Crystal & Symmetry & Case & Functional & Remark & Isotropic ²⁹Si hyperfine coupling a [MHz] & Axial ²⁹Si hyperfine coupling b (A∥ = a + 2b) [MHz] \\
\hline
Si (elemental silicon) & - & Al–C complex (Al(Si)–C(i)), charge 0, spin 1/2, about C2v symmetry, nucleus: Si with 4 Si at 2.34 to 2.36 Å, 5.26 Å from the atom with the most spin, mean of 4 alike & HSE06 & the isotropic part lacks core polarization & -11.5 & -1.45 \\
4H-carborundum & P63mc & vacancy–H complex (Va(Si)–H(i)), 4H polytype, charge -1, spin 1, on the hexagonal site of Si, about C3v symmetry, nucleus: Si with 4 C at 1.83 to 1.91 Å, 1.83 Å from the atom with the most spin, mean of 6 alike & PBEsol on HSE06 geometries & the isotropic part lacks core polarization & 8.18 & -0.43 \\